1. Ni4ZrGe2 in No. 136, interstitial C atom (C_i): LDA single-atom carbon binding energy in the host -1.64 eV, ΔV on adding one C atom 8.1 Å3, M_tot(host cell + one C atom) − M_tot(host cell) 0.00 μ_B
2. ordered Hf0.2Ti0.8Ni3 in No. 194, interstitial C atom (C_i): r2SCAN single-atom carbon binding energy in the host -1.49 eV, ΔV on adding one C atom 9.0 Å3, M_tot(host cell + one C atom) − M_tot(host cell) 0.00 μ_B
3. CaRhPd6 in P63/mmc, interstitial C: r2SCAN single-atom carbon binding energy in the host -0.31 eV, ΔV on adding one C atom 9.5 Å3, M_tot(host cell + one C atom) − M_tot(host cell) -3.12 μ_B
4. Pd6ScCa in No. 123, interstitial C atom (C_i): r2SCAN single-atom carbon binding energy in the host 0.07 eV, ΔV on adding one C atom 5.4 Å3, M_tot(host cell + one C atom) − M_tot(host cell) 0.00 μ_B
5. Fe2VSi in Fm-3m, interstitial C: r2SCAN single-atom carbon binding energy in the host -2.49 eV, ΔV on adding one C atom 10.9 Å3, M_tot(host cell + one C atom) − M_tot(host cell) 0.00 μ_B
6. Ni4HfAs2 in No. 136, interstitial C atom (C_i): r2SCAN single-atom carbon binding energy in the host -2.32 eV, ΔV on adding one C atom 12.7 Å3, M_tot(host cell + one C atom) − M_tot(host cell) 0.00 μ_B
7. Ni12TaGe3 in No. 123, interstitial C atom (C_i): r2SCAN single-atom carbon binding energy in the host -1.66 eV, ΔV on adding one C atom 9.2 Å3, M_tot(host cell + one C atom) − M_tot(host cell) 0.00 μ_B
8. Ni3Mg2Ge in No. 166, interstitial C atom (C_i): r2SCAN single-atom carbon binding energy in the host -2.36 eV, ΔV on adding one C atom 10.2 Å3, M_tot(host cell + one C atom) − M_tot(host cell) 0.00 μ_B
9. ordered Ta1.5Nb3.5Pd8 in No. 47, interstitial C atom (C_i): r2SCAN single-atom carbon binding energy in the host 1.04 eV, ΔV on adding one C atom 4.1 Å3, M_tot(host cell + one C atom) − M_tot(host cell) 0.00 μ_B
10. GaZn2Ni4Ge in No. 123, interstitial C atom (C_i): r2SCAN single-atom carbon binding energy in the host -2.32 eV, ΔV on adding one C atom 11.0 Å3, M_tot(host cell + one C atom) − M_tot(host cell) 0.00 μ_B
11. Ni3GaSb in P-6m2, interstitial C: r2SCAN single-atom carbon binding energy in the host -2.20 eV, ΔV on adding one C atom 14.5 Å3, M_tot(host cell + one C atom) − M_tot(host cell) 0.00 μ_B
12. Pd5Y2Si2 in No. 123, interstitial C atom (C_i): r2SCAN single-atom carbon binding energy in the host -1.42 eV, ΔV on adding one C atom 13.9 Å3, M_tot(host cell + one C atom) − M_tot(host cell) 0.00 μ_B
13. Ni3Ga2Ge in P6/mmm, interstitial C: r2SCAN single-atom carbon binding energy in the host -2.86 eV, ΔV on adding one C atom 4.4 Å3, M_tot(host cell + one C atom) − M_tot(host cell) 0.00 μ_B
14. Al7Pd16Ti6 in No. 225, interstitial C atom (C_i): LDA single-atom carbon binding energy in the host 1.91 eV, ΔV on adding one C atom 0.6 Å3, M_tot(host cell + one C atom) − M_tot(host cell) 0.00 μ_B
15. In2Pd11Ti7 in No. 123, interstitial C atom (C_i): r2SCAN single-atom carbon binding energy in the host 2.15 eV, ΔV on adding one C atom 5.1 Å3, M_tot(host cell + one C atom) − M_tot(host cell) 0.00 μ_B
16. Zn6Pd38As in No. 38, interstitial C atom (C_i): LDA single-atom carbon binding energy in the host 0.17 eV, ΔV on adding one C atom 6.7 Å3, M_tot(host cell + one C atom) − M_tot(host cell) 0.00 μ_B
17. Pd6PrCa in No. 123, interstitial C atom (C_i): r2SCAN (remark: 4f moments left out) single-atom carbon binding energy in the host 0.36 eV, ΔV on adding one C atom 6.2 Å3, M_tot(host cell + one C atom) − M_tot(host cell) 0.00 μ_B
18. Ta3Pd4 in P4/mmm, interstitial C: r2SCAN single-atom carbon binding energy in the host 0.85 eV, ΔV on adding one C atom 6.7 Å3, M_tot(host cell + one C atom) − M_tot(host cell) 0.00 μ_B
19. Sc6Pd16Ge7 in Fm-3m, interstitial C: r2SCAN single-atom carbon binding energy in the host 0.78 eV, ΔV on adding one C atom -5.4 Å3, M_tot(host cell + one C atom) − M_tot(host cell) 0.00 μ_B
20. full-Heusler TiFe2Si, interstitial C atom (C_i): PBEsol (remark: may include the filling of a band) single-atom carbon binding energy in the host -3.51 eV
21. ZnPd5 in No. 63, interstitial C atom (C_i): r2SCAN single-atom carbon binding energy in the host -0.12 eV, ΔV on adding one C atom 7.0 Å3, M_tot(host cell + one C atom) − M_tot(host cell) -1.35 μ_B
22. Pd6BaK in No. 187, interstitial C atom (C_i): r2SCAN single-atom carbon binding energy in the host -0.48 eV, ΔV on adding one C atom 20.5 Å3, M_tot(host cell + one C atom) − M_tot(host cell) -1.88 μ_B
23. L21 GaTiNi2, interstitial C atom (C_i): r2SCAN single-atom carbon binding energy in the host -1.57 eV, ΔV on adding one C atom 9.1 Å3, M_tot(host cell + one C atom) − M_tot(host cell) 0.00 μ_B
24. Ga2ZnNi3 in No. 191, interstitial C atom (C_i): r2SCAN single-atom carbon binding energy in the host -2.64 eV, ΔV on adding one C atom 8.0 Å3, M_tot(host cell + one C atom) − M_tot(host cell) 0.00 μ_B
25. Co3GdB2 in No. 191, interstitial C atom (C_i): r2SCAN single-atom carbon binding energy in the host -1.43 eV, ΔV on adding one C atom 10.0 Å3, M_tot(host cell + one C atom) − M_tot(host cell) 1.16 μ_B
26. Ni16Nb6Ge3As4 in No. 166, interstitial C atom (C_i): r2SCAN single-atom carbon binding energy in the host 2.74 eV, ΔV on adding one C atom 1.1 Å3
27. Ni2SnGe in Pmmn, interstitial C: r2SCAN single-atom carbon binding energy in the host -2.78 eV, ΔV on adding one C atom 1.7 Å3, M_tot(host cell + one C atom) − M_tot(host cell) 0.00 μ_B